DFT results

aqueous [Cu(C4H4O4)(H2O)5], octahedral, doublet, ligand bound by 1 carboxyl O; ligand, in any protonation state: succinate by B3LYP-D4/C-PCM with 12 explicit outer waters -> mean coordination bond length ⟨Cu–O(carboxyl)⟩ 2.014 angstrom, mean Cu–O(water) bond distance 2.173 angstrom, number of H-bonds donated by the solute to the outer waters 7, number of hydrogen bonds accepted from outer-sphere water molecules 6
aqueous-phase [Cu(C2H2O2S)(H2O)3], square pyramidal, doublet, ligand bound by 1 carboxyl O and 1 thiol S; ligand, in any protonation state: thioglycolate by B3LYP-D4/C-PCM with 12 explicit outer waters -> mean coordination bond length ⟨Cu–O(carboxyl)⟩ 1.957 angstrom, mean bond length from Cu to the ligand's thiol S 2.295 Å, mean Cu–O(water) bond distance 2.166 angstrom, number of H-bonds donated by the solute to the outer waters 5, number of hydrogen bonds accepted from outer-sphere water molecules 7